formula	space group	method	result
ZrTiO2	P-6	r2SCAN meta-GGA	shear modulus 128 GPa; Young's modulus (Y) 320 GPa
LaIn2	Imma	r2SCAN+rVV10	calculated E<sub>gap</sub> 0.00 eV
AgSrSF	P4/nmm	r2SCAN meta-GGA	Debye-averaged speed of sound 2.68 km/s; longitudinal sound velocity along the fastest direction 4.73 km/s; slowest speed of sound in any crystal direction 2.11 km/s; characteristic acoustic impedance of the polycrystalline material 24.1 MRayl; Cahill minimum thermal conductivity κ<sub>min</sub> at 300 K 0.68 W/m-K
YRbSe<sub>2</sub>	R-3m	r2SCAN+rVV10	cell volume per atom 30.2 A^3/atom